Task: estimate the RPBE//r2SCAN+rVV10 result for the removal of one surface atom as Ir(g) on N-covered Ir(111) at a coverage of 11.8 N atoms/nm², starting from the clean surface (cell area 0.76 nm²) (remark: not checked against measurements; an upper bound).
Answer: removal energy (at the easiest site found, with any ligands taken from the surface) 7.35 eV

Q: What does RPBE//r2SCAN+rVV10 give for the removal of one surface atom as AlO(g) on O-covered Al(111) at a coverage of 4.8 O atoms/nm², starting from the clean surface (cell area 0.83 nm²) (remark: not checked against measurements; an upper bound)?
A: The removal energy (at the easiest site found, with any ligands taken from the surface) is 5.31 eV.

Q: What does HSE06//r2SCAN+rVV10 give for the removal of one surface atom as SiF2(g) on Cl-capped Si(100)-(2×1) dimer surface, one Cl per dimer atom, after F substitution of 5.1 Cl per square nanometre (cell area 1.18 nm²) (remark: not checked against measurements; an upper bound)?
A: The removal energy (at the easiest site found, with any ligands taken from the surface) is 4.68 eV.

Q: What does rev-vdW-DF2//r2SCAN+rVV10 give for the removal of one surface atom as CO2(g) on 4H-SiC(0001), with one H on each top Si atom, after adsorbing 12.2 O per nm² (cell area 0.98 nm²) (remark: not checked against measurements; a rebuilt layer, which a real surface needn't reach; an upper bound; on the hexagonally stacked one of this polytype's two terraces)?
A: The removal energy (at the easiest site found, with any ligands taken from the surface) is 8.25 eV.

Task: estimate the HSE06//r2SCAN+rVV10 result for the removal of one surface atom as ZrBr4(g) on hydroxylated monoclinic ZrO2(-111) with a bridging OH coverage of 4.5 per nm², in which 4.5 OH per nm² have been replaced by Br (cell area 1.33 nm²) (remark: not checked against measurements; an upper bound).
Answer: removal energy (at the easiest site found, with any ligands taken from the surface) 5.87 eV

Task: estimate the rev-vdW-DF2//r2SCAN+rVV10 result for the removal of one surface atom as Ru(g) on Cl-adsorbed RuAl(110) (θ = 1.0 Cl/nm², initially adsorbate-free surface) (cell area 1.00 nm²) (remark: not checked against measurements; an upper bound; r2SCAN+rVV10's magnetism here may be an artefact).
Answer: removal energy (at the easiest site found, with any ligands taken from the surface) 7.48 eV

Task: estimate the r2SCAN+rVV10 result for the removal of one surface atom as SiF4(g) on α-cristobalite SiO2(101) surface carrying 4.9 fluorine atoms per nm² that has then adsorbed 3.7 HF per nm² (cell area 1.63 nm²) (remark: not checked against measurements; a rebuilt layer, which a real surface needn't reach; an upper bound).
Answer: removal energy (at the easiest site found, with any ligands taken from the surface) 2.30 eV

Q: What does rev-vdW-DF2//r2SCAN+rVV10 give for the removal of one surface atom as Cu(g) on O-covered Cu(111) at a coverage of 27.3 O atoms/nm², starting from the clean surface (cell area 0.66 nm²) (remark: not checked against measurements; a rebuilt layer, which a real surface needn't reach; an upper bound; its electronic state is in doubt)?
A: The removal energy (at the easiest site found, with any ligands taken from the surface) is 3.99 eV.

Q: What does HSE06//r2SCAN+rVV10 give for the removal of one surface atom as AlF3(g) on initially bare amorphous Al2O3, after replacing 7.2 O per nm² by 2 F each (1.11 nm² cell) (remark: not checked against measurements; a rebuilt layer, which a real surface needn't reach; an upper bound; one patch of a glass that a learned potential made; the slab may be too thin)?
A: The removal energy (at the easiest site found, with any ligands taken from the surface) is 4.61 eV.

Task: estimate the r2SCAN+rVV10 result for the removal of one surface atom as Rh(g) on Rh (100) surface, no adsorbates (cell area 1.15 nm²) (remark: not checked against measurements; an upper bound; its electronic state is in doubt).
Answer: removal energy (at the easiest site found, with any ligands taken from the surface) 6.48 eV

Task: estimate the RPBE//r2SCAN+rVV10 result for the removal of one surface atom as CF2(g) on clean C(100)-(2×1) surface of diamond, with symmetric dimers, after uptake of 7.9 F atoms/nm² (cell area 1.01 nm²) (remark: not checked against measurements; an upper bound; r2SCAN+rVV10's magnetism here may be an artefact).
Answer: removal energy (at the easiest site found, with any ligands taken from the surface) 7.22 eV

Q: What does r2SCAN+rVV10 give for the removal of one surface atom as InH3(g) on initially bare InP(110), after adsorbing 8.2 H per nm² (1.47 nm² cell) (remark: not checked against measurements; an upper bound)?
A: The removal energy (at the easiest site found, with any ligands taken from the surface) is 6.04 eV.

Task: estimate the r2SCAN+rVV10 result for the removal of one surface atom as H2O(g) on initially bare monoclinic HfO2(-111), after adsorbing 5.3 HCl per nm² (1.31 nm² cell) (remark: not checked against measurements; a rebuilt layer, which a real surface needn't reach; an upper bound).
Answer: removal energy (at the easiest site found, with any ligands taken from the surface) 1.27 eV

Q: What does rev-vdW-DF2//r2SCAN+rVV10 give for the removal of one surface atom as H2O(g) on HCl/In2O3(111) (bixbyite phase, coverage 1.7 nm⁻², clean starting surface) (cell area 1.78 nm²) (remark: not checked against measurements; an upper bound)?
A: The removal energy (at the easiest site found, with any ligands taken from the surface) is 2.37 eV.

Task: estimate the rev-vdW-DF2//r2SCAN+rVV10 result for the removal of one surface atom as RuO4(g) on O-covered Ru(0001) at a coverage of 11.9 O atoms/nm², starting from the clean surface (cell area 0.76 nm²) (remark: not checked against measurements; an upper bound).
Answer: removal energy (at the easiest site found, with any ligands taken from the surface) 7.47 eV

Q: What does r2SCAN+rVV10 give for the removal of one surface atom as H2O(g) on hydroxylated rutile SnO2(110), with 4.7 terminal OH and 4.7 bridging OH per nm², after adsorbing 1.6 HCl per nm² (1.29 nm² cell) (remark: not checked against measurements; an upper bound; sensitive to the slab's thickness)?
A: The removal energy (at the easiest site found, with any ligands taken from the surface) is 0.96 eV.